V_O–N pair near the monoclinic HfO2(001)/amorphous SiO2 heterointerface, interface 1, 2.5 Å deep in the monoclinic HfO2
functional: HSE06 hybrid DFT
remark: one site in one model; shallow levels aren't counted; includes a wider rearrangement of the stack; a more oxidized form may be more stable
stable charge with the Fermi level at the VBM of monoclinic HfO2: 5 e
stable charge with the Fermi level at the CBM of monoclinic HfO2: -1 e